[PBEsol] OH-terminated α-cristobalite SiO2(101) with 4.9 single Si-OH groups per nm², band of the bend of OH bonded to Al and Hf (one mode per cell) at the reacting site after the step Hf-O-H* + AlMe3 → Hf-O-AlMe2* + CH4 (earlier: HfCl4 binds at O-H and loses Cl as HCl, then H2O replaces the grafted group's Cl with OH, releasing HCl (three times)), in-plane cell area of 1.6 nm² (remark: not checked against measurements; the product may have lower forms): absolute IR intensity A per cell (E-field perpendicular to the surface) = 120 km/mol